Relaxed structures from a DFT study of Ge on Si's site at the perfect 60° dislocation in Si (Fd-3m)

They can include metastable forms and reference structures, such as a clean host or a free molecule. Learned potentials proposed many of the starting structures, and made any amorphous part.

The defect in the dipole's cell (GeSi575), relaxed in r2SCAN:
576
Lattice="18.2425 -18.9558 -1.0481 21.6862 18.9558 0.6063 0 0 15.3992" pbc="T T T"
Si 23.823 -0.403 -0.182
Si 25.961 0.444 -0.193
Si 17.627 -2.763 -0.061
Si 19.821 -16.201 0.007
Si 22.107 -15.403 0.021
Si 20.049 -6.723 0.05
Si 22.26 -5.926 0.048
Si 15.478 -3.598 0.006
Si 22.106 -3.561 -0.034
Si 24.314 -2.74 -0.014
Si 15.48 -15.433 0.064
Si 15.635 -13.082 0.133
Si 22.273 -13.034 0.07
Si 17.841 -12.251 0.087
Si 24.547 -12.271 0.111
Si 17.889 -9.891 0.105
Si 24.593 -9.876 0.108
Si 20.1 -9.086 0.081
Si 13.5 -6.833 0.144
Si 26.842 -6.649 0.122
Si 15.641 -5.951 0.086
Si 29.094 -3.303 0.14
Si 11.299 -3.179 0.142
Si 13.54 -9.151 0.173
Si 26.849 -9.075 0.167
Si 29.095 -5.757 0.185
Si 11.341 -9.881 0.341
Si 31.536 -2.633 0.349
Si 10.893 -0.931 0.33
Si 32.228 -0.323 0.444
Si 9.128 -6.142 0.481
Si 38.793 -0.426 0.509
Si 34.502 0.398 0.514
Si 6.913 -6.783 0.603
Si 9.144 -3.857 0.586
Si 34.947 2.733 0.726
Si 4.992 -2.744 0.754
Si 30.793 3.843 0.895
Si 33.024 6.77 0.878
Si 5.435 -0.41 0.967
Si 7.71 0.31 1.037
Si 1.144 0.412 0.972
Si 30.809 6.129 1
Si 8.4 2.619 1.132
Si 28.598 9.867 1.14
Si 29.044 0.917 1.151
Si 28.638 3.165 1.339
Si 10.842 3.289 1.341
Si 10.841 5.743 1.296
Si 26.438 6.819 1.337
Si 13.086 9.06 1.314
Si 26.399 9.137 1.308
Si 24.306 13.073 1.348
Si 17.672 5.903 1.433
Si 24.297 5.936 1.395
Si 13.094 6.634 1.359
Si 19.888 6.673 1.432
Ge 19.837 9.071 1.4
Si 15.342 9.862 1.373
Si 22.082 9.889 1.376
Si 22.102 12.244 1.394
Si 15.389 12.257 1.37
Si 17.663 13.02 1.411
Si 24.46 15.423 1.417
Si 15.62 2.72 1.495
Si 22.311 2.745 1.543
Si 17.828 3.539 1.515
Si 24.459 3.583 1.475
Si 17.829 15.389 1.46
Si 20.116 16.187 1.474
Si 13.975 -0.46 1.674
Si 20.54 -0.414 1.727
Si 16.113 0.384 1.663
Si 22.716 0.404 1.735
Si 27.184 -0.292 1.755
Si 18.756 -15.4 1.944
Si 18.756 -3.569 1.88
Si 25.544 -3.498 1.943
Si 14.376 -2.81 1.926
Si 20.941 -2.762 1.869
Si 16.519 -16.238 1.968
Si 18.928 -13.039 2.001
Si 21.167 -12.238 1.996
Si 21.219 -9.871 2.005
Si 16.795 -9.099 2.035
Si 23.457 -9.081 2.022
Si 16.738 -6.745 2.011
Si 23.42 -6.701 1.985
Si 18.922 -5.929 1.967
Si 25.654 -5.883 2.023
Si 12.364 -3.908 2.046
Si 27.784 -2.607 2
Si 14.575 -12.262 2.066
Si 14.611 -9.926 2.094
Si 27.973 -9.922 2.111
Si 30.228 -6.619 2.135
Si 12.435 -6.19 2.122
Si 32.518 -5.88 2.243
Si 10.237 -9.163 2.304
Si 32.637 -3.493 2.281
Si 34.985 -2.761 2.346
Si 31.168 0.713 2.265
Si 10.23 -6.863 2.366
Si 35.499 -0.43 2.435
Si 8.125 -2.951 2.546
Si 37.769 0.38 2.453
Si 5.865 -5.962 2.551
Si 5.939 -3.636 2.648
Si 33.955 3.615 2.669
Si 10.846 -0.899 2.775
Si 31.751 2.937 2.761
Si 34.055 5.944 2.773
Si 2.188 -0.398 2.897
Si 4.477 0.405 2.936
Si 8.568 -0.669 2.958
Si 4.952 2.742 2.993
Si 29.716 6.829 2.976
Si 29.698 9.131 3.036
Si 7.299 3.464 3.059
Si 7.419 5.856 3.092
Si 27.55 6.05 3.243
Si 9.708 6.598 3.197
Si 11.961 9.902 3.221
Si 25.314 9.937 3.229
Si 12.15 2.623 3.322
Si 14.286 5.876 3.306
Si 16.521 6.69 3.345
Si 23.191 6.727 3.318
Si 16.475 9.071 3.312
Si 23.144 9.082 3.298
Si 18.769 12.234 3.339
Si 25.345 12.263 3.259
Si 21.013 13.028 3.331
Si 25.558 2.797 3.418
Si 14.396 3.493 3.384
Si 27.645 3.725 3.372
Si 21.01 5.908 3.367
Si 18.705 9.87 3.352
Si 21.188 15.389 3.388
Si 23.432 16.22 3.371
Si 12.69 0.304 3.502
Si 18.993 2.745 3.462
Si 21.178 3.551 3.451
Si 17.222 -0.426 3.631
Si 19.385 0.398 3.623
Si 23.927 -0.391 3.683
Si 26.093 0.489 3.684
Si 22.11 -3.555 3.815
Si 17.635 -2.768 3.795
Si 24.325 -2.739 3.838
Si 19.821 -16.197 3.858
Si 15.465 -15.432 3.9
Si 22.103 -15.395 3.87
Si 22.271 -13.029 3.919
Si 17.84 -12.252 3.934
Si 20.101 -9.085 3.929
Si 20.05 -6.72 3.896
Si 15.641 -5.958 3.941
Si 22.263 -5.922 3.896
Si 15.489 -3.603 3.851
Si 11.222 -2.999 3.856
Si 15.629 -13.078 3.971
Si 24.545 -12.267 3.958
Si 17.889 -9.891 3.953
Si 24.592 -9.874 3.956
Si 26.847 -9.076 4.015
Si 13.512 -6.873 4.049
Si 26.838 -6.65 3.97
Si 29.089 -5.762 4.031
Si 29.079 -3.311 3.981
Si 13.544 -9.183 4.053
Si 11.338 -9.905 4.196
Si 31.503 -2.639 4.188
Si 32.057 -0.302 4.205
Si 9.137 -6.097 4.319
Si 34.401 0.41 4.323
Si 6.923 -6.756 4.445
Si 9.136 -3.798 4.411
Si 38.804 -0.431 4.365
Si 5.015 -2.748 4.621
Si 34.922 2.735 4.56
Si 33.015 6.743 4.736
Si 1.132 0.418 4.816
Si 30.801 3.785 4.77
Si 5.535 -0.423 4.858
Si 30.801 6.083 4.862
Si 7.879 0.289 4.975
Si 8.433 2.625 4.993
Si 28.603 9.892 4.985
Si 26.425 6.859 5.132
Si 26.399 9.17 5.13
Si 10.857 3.297 5.2
Si 10.847 5.747 5.15
Si 24.297 5.943 5.24
Si 13.097 6.636 5.211
Si 13.084 9.061 5.167
Si 15.339 9.86 5.228
Si 22.048 9.878 5.227
Si 22.098 12.239 5.247
Si 15.39 12.253 5.224
Si 24.308 13.064 5.21
Si 15.612 2.724 5.343
Si 28.716 2.985 5.325
Si 24.449 3.588 5.33
Si 17.673 5.907 5.285
Si 19.886 6.705 5.285
Si 19.836 9.071 5.259
Si 17.663 13.021 5.265
Si 17.832 15.385 5.313
Si 24.472 15.419 5.281
Si 20.116 16.184 5.323
Si 22.303 2.75 5.388
Si 17.827 3.539 5.366
Si 13.844 -0.504 5.497
Si 16.011 0.375 5.498
Si 20.552 -0.415 5.558
Si 22.716 0.407 5.552
Si 18.761 -3.572 5.733
Si 20.944 -2.762 5.719
Si 27.247 -0.319 5.679
Si 16.505 -16.233 5.81
Si 18.748 -15.403 5.793
Si 21.164 -12.242 5.847
Si 23.416 -6.706 5.836
Si 18.93 -5.931 5.818
Si 12.293 -3.739 5.809
Si 25.54 -3.508 5.797
Si 14.379 -2.812 5.763
Si 18.924 -13.042 5.851
Si 14.593 -12.276 5.922
Si 21.216 -9.873 5.856
Si 16.801 -9.096 5.886
Si 23.454 -9.086 5.872
Si 16.747 -6.742 5.862
Si 12.388 -6.064 5.938
Si 25.65 -5.891 5.875
Si 27.787 -2.638 5.859
Si 14.629 -9.95 5.954
Si 27.972 -9.917 5.961
Si 30.227 -6.612 5.984
Si 10.241 -9.145 6.145
Si 32.516 -5.869 6.089
Si 32.637 -3.478 6.122
Si 10.222 -6.842 6.205
Si 34.983 -2.753 6.189
Si 35.459 -0.417 6.246
Si 31.369 0.656 6.223
Si 37.749 0.385 6.284
Si 5.882 -5.958 6.407
Si 8.186 -2.951 6.42
Si 29.091 0.884 6.406
Si 5.982 -3.628 6.512
Si 33.999 3.624 6.533
Si 31.812 2.938 6.634
Si 34.073 5.95 6.629
Si 2.168 -0.394 6.727
Si 4.438 0.417 6.746
Si 4.951 2.748 6.835
Si 29.708 6.849 6.815
Si 8.769 -0.727 6.916
Si 7.298 3.479 6.9
Si 7.418 5.866 6.937
Si 29.703 9.149 6.877
Si 9.707 6.605 7.045
Si 27.573 3.893 7.135
Si 27.502 6.176 7.059
Si 23.142 9.084 7.145
Si 11.96 9.907 7.071
Si 25.327 9.912 7.087
Si 25.362 12.249 7.115
Si 12.152 2.592 7.18
Si 14.393 3.483 7.237
Si 14.282 5.868 7.158
Si 21.015 5.914 7.214
Si 16.516 6.686 7.196
Si 23.199 6.731 7.17
Si 16.478 9.066 7.159
Si 18.717 9.857 7.179
Si 18.769 12.225 7.185
Si 21.008 13.026 7.181
Si 21.181 15.386 7.237
Si 23.417 16.224 7.213
Si 18.997 2.746 7.312
Si 25.561 2.795 7.255
Si 21.181 3.554 7.301
Si 17.221 -0.42 7.446
Si 12.753 0.278 7.425
Si 23.823 -0.403 7.519
Si 19.398 0.399 7.454
Si 25.961 0.444 7.507
Si 17.627 -2.762 7.638
Si 19.82 -16.201 7.707
Si 22.107 -15.403 7.72
Si 20.049 -6.723 7.749
Si 22.26 -5.926 7.748
Si 15.478 -3.598 7.706
Si 22.106 -3.561 7.666
Si 24.314 -2.74 7.686
Si 15.48 -15.433 7.764
Si 15.635 -13.082 7.833
Si 22.273 -13.034 7.769
Si 17.841 -12.251 7.786
Si 24.547 -12.271 7.81
Si 17.889 -9.891 7.805
Si 24.592 -9.876 7.807
Si 20.1 -9.086 7.78
Si 13.5 -6.833 7.844
Si 26.842 -6.649 7.821
Si 15.642 -5.951 7.785
Si 29.094 -3.303 7.839
Si 11.299 -3.179 7.841
Si 13.541 -9.151 7.873
Si 26.848 -9.075 7.866
Si 29.094 -5.757 7.885
Si 11.342 -9.881 8.041
Si 31.536 -2.632 8.048
Si 10.893 -0.931 8.03
Si 32.227 -0.323 8.143
Si 9.128 -6.142 8.181
Si 38.793 -0.425 8.209
Si 34.502 0.4 8.213
Si 6.913 -6.783 8.303
Si 9.144 -3.857 8.286
Si 34.947 2.735 8.426
Si 4.99 -2.747 8.454
Si 30.793 3.843 8.594
Si 33.024 6.769 8.578
Si 5.434 -0.411 8.667
Si 7.709 0.309 8.737
Si 1.144 0.412 8.671
Si 30.81 6.128 8.7
Si 8.4 2.619 8.832
Si 28.597 9.867 8.839
Si 29.044 0.917 8.851
Si 28.639 3.165 9.039
Si 10.842 3.289 9.041
Si 10.841 5.743 8.995
Si 26.437 6.819 9.037
Si 13.085 9.06 9.014
Si 26.398 9.137 9.008
Si 24.302 13.068 9.048
Si 17.677 5.911 9.132
Si 24.296 5.937 9.095
Si 13.093 6.634 9.059
Si 19.888 6.709 9.131
Si 19.836 9.072 9.1
Si 15.342 9.862 9.073
Si 22.048 9.877 9.075
Si 22.095 12.237 9.094
Si 15.389 12.257 9.07
Si 17.663 13.021 9.111
Si 24.457 15.419 9.116
Si 15.623 2.724 9.195
Si 22.31 2.747 9.242
Si 17.831 3.546 9.215
Si 24.459 3.584 9.175
Si 17.829 15.39 9.16
Si 20.116 16.188 9.173
Si 13.976 -0.458 9.374
Si 20.54 -0.414 9.427
Si 16.115 0.387 9.363
Si 22.716 0.405 9.435
Si 27.184 -0.292 9.455
Si 18.756 -15.399 9.644
Si 18.757 -3.569 9.579
Si 25.544 -3.498 9.643
Si 14.377 -2.809 9.626
Si 20.941 -2.761 9.569
Si 16.519 -16.238 9.667
Si 18.928 -13.039 9.7
Si 21.167 -12.238 9.695
Si 21.219 -9.871 9.705
Si 16.795 -9.098 9.735
Si 23.457 -9.081 9.722
Si 16.738 -6.745 9.711
Si 23.42 -6.701 9.685
Si 18.922 -5.929 9.666
Si 25.654 -5.884 9.722
Si 12.364 -3.907 9.745
Si 27.784 -2.607 9.7
Si 14.575 -12.262 9.766
Si 14.612 -9.926 9.794
Si 27.972 -9.922 9.81
Si 30.227 -6.619 9.834
Si 12.436 -6.19 9.821
Si 32.517 -5.88 9.942
Si 10.238 -9.163 10.004
Si 32.637 -3.492 9.98
Si 34.984 -2.759 10.044
Si 31.168 0.713 9.965
Si 10.23 -6.863 10.065
Si 35.498 -0.428 10.134
Si 8.125 -2.951 10.246
Si 37.769 0.381 10.153
Si 5.865 -5.963 10.251
Si 5.938 -3.636 10.347
Si 33.955 3.615 10.369
Si 10.846 -0.898 10.475
Si 31.751 2.937 10.46
Si 34.055 5.945 10.473
Si 2.188 -0.398 10.596
Si 4.477 0.405 10.635
Si 8.568 -0.67 10.658
Si 4.952 2.742 10.693
Si 29.716 6.829 10.675
Si 29.699 9.131 10.734
Si 7.299 3.464 10.759
Si 7.419 5.856 10.792
Si 27.55 6.05 10.942
Si 9.708 6.598 10.896
Si 11.959 9.902 10.919
Si 25.309 9.936 10.926
Si 12.15 2.624 11.021
Si 14.286 5.876 11.005
Si 16.52 6.691 11.044
Si 23.19 6.728 11.019
Si 16.481 9.071 11.007
Si 23.137 9.082 10.994
Si 18.72 9.859 11.021
Si 18.772 12.228 11.033
Si 25.344 12.262 10.958
Si 21.013 13.029 11.029
Si 25.558 2.798 11.117
Si 14.396 3.493 11.084
Si 21.176 3.557 11.147
Si 27.645 3.725 11.071
Si 21.007 5.916 11.063
Si 21.188 15.389 11.087
Si 23.432 16.22 11.07
Si 12.69 0.305 11.202
Si 18.993 2.747 11.161
Si 17.223 -0.425 11.33
Si 19.386 0.4 11.323
Si 23.927 -0.392 11.382
Si 26.093 0.489 11.384
Si 22.11 -3.555 11.515
Si 17.635 -2.768 11.495
Si 24.325 -2.74 11.537
Si 19.821 -16.197 11.558
Si 15.465 -15.432 11.6
Si 22.103 -15.395 11.569
Si 22.271 -13.029 11.618
Si 17.84 -12.252 11.634
Si 20.101 -9.086 11.628
Si 20.05 -6.72 11.596
Si 15.641 -5.957 11.641
Si 22.263 -5.922 11.596
Si 15.489 -3.603 11.551
Si 11.222 -2.999 11.555
Si 15.629 -13.078 11.671
Si 24.545 -12.267 11.657
Si 17.889 -9.891 11.653
Si 24.592 -9.874 11.655
Si 26.848 -9.076 11.715
Si 13.513 -6.873 11.748
Si 26.838 -6.651 11.67
Si 29.089 -5.762 11.73
Si 29.079 -3.311 11.681
Si 13.544 -9.183 11.752
Si 11.338 -9.905 11.896
Si 31.503 -2.639 11.887
Si 32.057 -0.302 11.905
Si 9.137 -6.097 12.018
Si 34.401 0.41 12.023
Si 6.924 -6.756 12.144
Si 9.136 -3.798 12.11
Si 38.804 -0.431 12.064
Si 5.015 -2.748 12.32
Si 34.922 2.735 12.26
Si 33.015 6.743 12.436
Si 1.132 0.418 12.516
Si 30.801 3.784 12.47
Si 5.535 -0.423 12.557
Si 30.801 6.083 12.562
Si 7.879 0.289 12.675
Si 8.433 2.625 12.692
Si 28.603 9.892 12.682
Si 10.847 5.747 12.849
Si 26.425 6.859 12.831
Si 26.398 9.169 12.825
Si 10.857 3.297 12.899
Si 24.296 5.943 12.939
Si 13.097 6.636 12.91
Si 13.084 9.061 12.863
Si 19.835 9.072 12.945
Si 15.338 9.86 12.921
Si 22.048 9.878 12.927
Si 22.098 12.239 12.946
Si 15.39 12.253 12.921
Si 24.308 13.064 12.909
Si 15.612 2.724 13.042
Si 28.716 2.985 13.025
Si 24.449 3.588 13.029
Si 17.673 5.907 12.983
Si 19.886 6.705 12.985
Si 17.663 13.021 12.958
Si 17.832 15.385 13.008
Si 24.472 15.418 12.98
Si 20.116 16.184 13.022
Si 22.303 2.749 13.083
Si 17.827 3.539 13.065
Si 13.844 -0.504 13.196
Si 16.011 0.375 13.197
Si 22.716 0.407 13.249
Si 20.552 -0.415 13.257
Si 18.761 -3.572 13.433
Si 20.944 -2.762 13.418
Si 27.247 -0.319 13.378
Si 16.505 -16.234 13.51
Si 18.748 -15.403 13.493
Si 21.164 -12.242 13.546
Si 23.416 -6.706 13.536
Si 18.93 -5.931 13.517
Si 12.292 -3.739 13.509
Si 25.54 -3.508 13.496
Si 14.379 -2.812 13.463
Si 18.924 -13.042 13.55
Si 14.593 -12.276 13.621
Si 21.216 -9.873 13.555
Si 16.801 -9.096 13.586
Si 23.455 -9.086 13.572
Si 16.747 -6.742 13.561
Si 12.388 -6.064 13.637
Si 25.65 -5.891 13.575
Si 27.787 -2.638 13.559
Si 14.629 -9.95 13.654
Si 27.974 -9.917 13.66
Si 30.228 -6.613 13.683
Si 10.24 -9.145 13.844
Si 32.517 -5.87 13.788
Si 32.637 -3.478 13.821
Si 10.222 -6.842 13.905
Si 34.984 -2.755 13.887
Si 35.46 -0.418 13.945
Si 31.369 0.656 13.922
Si 37.749 0.385 13.984
Si 5.883 -5.957 14.106
Si 8.187 -2.951 14.119
Si 29.091 0.884 14.105
Si 5.983 -3.627 14.211
Si 33.999 3.623 14.233
Si 31.812 2.938 14.334
Si 34.072 5.949 14.329
Si 2.168 -0.394 14.427
Si 4.438 0.417 14.445
Si 4.951 2.748 14.534
Si 29.708 6.849 14.514
Si 8.77 -0.727 14.615
Si 7.299 3.479 14.599
Si 7.418 5.866 14.637
Si 29.702 9.149 14.575
Si 9.708 6.605 14.745
Si 27.573 3.893 14.834
Si 27.502 6.176 14.758
Si 23.15 9.084 14.841
Si 11.962 9.907 14.769
Si 18.701 9.868 14.848
Si 25.332 9.912 14.783
Si 25.363 12.249 14.814
Si 12.152 2.592 14.88
Si 14.393 3.482 14.937
Si 14.282 5.868 14.857
Si 21.017 5.906 14.91
Si 16.517 6.686 14.894
Si 23.199 6.73 14.87
Si 16.472 9.067 14.853
Si 18.767 12.231 14.88
Si 21.009 13.025 14.879
Si 21.18 15.386 14.936
Si 23.417 16.224 14.913
Si 18.996 2.745 15.011
Si 25.561 2.794 14.954
Si 21.183 3.548 14.998
Si 17.221 -0.421 15.145
Si 12.753 0.278 15.125
Si 19.397 0.398 15.153
